First-principles data

Task: estimate the PET-OMat-S (machine-learned potential) result for Cs4KNaAs2 (P-6m2).
Answer: formation energy per atom -0.30 eV per atom

Q: What does GGA-PBEsol give for Zn2MgSrSi2 (P-3m1)?
A: The formation energy per atom is -0.27 eV per atom.

Task: estimate the r²SCAN result for Zn6PdSc2 (C2/m).
Answer: formation energy per atom -0.38 eV per atom

Task: estimate the LDA result for Ni4Pt2Co (R3m) (remark: doubtful: it includes the strain energy of another functional's geometry).
Answer: formation energy per atom 0.08 eV per atom